1. bare Ru(0001) surface, surface Ru atom (bonded to 9 Ru, and to N of the adsorbate; level with the adsorbate-free surface's top heavy atom) beside intact adsorbed aniline, θ = 0.99 nm⁻²: r2SCAN ΔSCF on r2SCAN+rVV10 geometries (remark: its lab check passed, but had no case like this) Ru 3d5/2 binding energy (referenced to the Fermi level, calibrated to one measured line) 279.84 eV, Ru 3d5/2 binding energy shift relative to the substrate peak -0.15 eV, initial-state contribution to the Ru 3d5/2 core-level shift relative to the substrate peak -0.14 eV, Ru 3d5/2 final-state shift vs. the substrate line -0.01 eV